Calculations on a free-standing 2D crystal of InSbSeTe2 [R3m] (layer count 2) with PBE+D3(BJ) yield a cleavage energy of 0.47 J/m2.
With r2SCAN+D3(BJ), we obtain for a free-standing 2D crystal of hexagonal gallium monosulfide (1 ML) a cleavage energy of 0.26 J/m2.
With r2SCAN+D4, we obtain for a sheet of Cu2SO4 [Fddd] (1 layer) a cleavage energy of 0.57 J/m2.
With PBE+D3(BJ), we obtain for a free-standing 2D crystal of β-indium(II) selenide (1 ML) a cleavage energy of 0.30 J/m2.
Calculations on a free-standing 2D crystal of ordered BiSbSe1.5S0.5Te [Pm] (1 ML) with PBE+D3(BJ) yield a cleavage energy of 0.40 J/m2.
With rev-vdW-DF2, we obtain for a sheet of MoO3-II [P21/m] (2 layers) a cleavage energy of 0.28 J/m2.
Calculations on a free-standing 2D crystal of 1T-stannic selenide [P-3m1] (1 ML) with LDA yield a cleavage energy of 0.22 J/m2.
With LDA, we obtain for a sheet of PbSn2O3 [Pmmn] (2 layers) a cleavage energy of 0.48 J/m2.
Calculations on a free-standing 2D crystal of 3R-tungsten(IV) sulfide [R3m] (1 ML) with LDA yield a cleavage energy of 0.30 J/m2.
Calculations on a sheet of SnBiSbTe4 [R3m] (1 layer) with rev-vdW-DF2 yield a cleavage energy of 0.36 J/m2.
Calculations on a free-standing 2D crystal of CdI2-type nickel(IV) oxide (layer count 3) with PET-OMat-S+D3(BJ) (machine-learned potential) yield a cleavage energy of 0.47 J/m2.
Calculations on a free-standing 2D crystal of Zn2PBr [R3m] (layer count 3) with PBE+D3(BJ) yield a cleavage energy of 0.32 J/m2.
Calculations on a sheet of MoSeTe [P63mc] (2 layers) with rev-vdW-DF2 yield a cleavage energy of 0.41 J/m2.
With LDA, we obtain for a free-standing 2D crystal of ordered InBr0.5I0.5 [Amm2] (layer count 3) a cleavage energy of 0.45 J/m2.
With PBE+D3(BJ), we obtain for a free-standing 2D crystal of Sb2SeTe2 [R3m] (layer count 2) a cleavage energy of 0.50 J/m2.
With rev-vdW-DF2, we obtain for a free-standing 2D crystal of WPdO4 [Cmmm] (1 ML) a cleavage energy of 0.32 J/m2.
Calculations on a free-standing 2D crystal of sodium hexachloroniobate(V) [P21/c] (1 ML) with PBE+D3(BJ) yield a cleavage energy of 0.22 J/m2.
Calculations on a free-standing 2D crystal of GeBi2Te4 [R-3m] (layer count 2) with rev-vdW-DF2 yield a cleavage energy of 0.33 J/m2.
With PBE+D3(BJ), we obtain for a sheet of InTe [R3m] (1 layer) a cleavage energy of 0.31 J/m2.
Calculations on a free-standing 2D crystal of ordered InSe0.5S0.5 [R3m] (layer count 2) with PBE+D3(BJ) yield a cleavage energy of 0.31 J/m2.
With PBE+D3(BJ), we obtain for a free-standing 2D crystal of dibismuth tritelluride [R-3m] (layer count 2) a cleavage energy of 0.46 J/m2.
With LDA, we obtain for a free-standing 2D crystal of orthorhombic germanium(II) selenide (layer count 2) a cleavage energy of 0.46 J/m2.
With PBE+D3(BJ), we obtain for a sheet of CdSnS3 [R3m] (2 layers) a cleavage energy of 0.48 J/m2.
Calculations on a free-standing 2D crystal of indium(II) sulfide [P63/mmc] (layer count 3) with PBE+D3(BJ) yield a cleavage energy of 0.30 J/m2.